Calculated properties

* MoCl5 on the OH/H-terminated Si0.5Ge0.5(100) surface (OH on each dimer's Si, H on its Ge, on alternate sides of the row), coverage 0.82 per nm², intact: r²SCAN+rVV10 (remark: the gap nearly closes, so it's sensitive to the cell and method; one random arrangement of the alloy) shortest bond from adsorbate Mo to surface H 1.96 Å, shortest hydrogen bond (O-H···Cl, from the surface's H to the acceptor) 2.20 Å, largest change in Mo-Cl bond length on adsorption 0.169 Å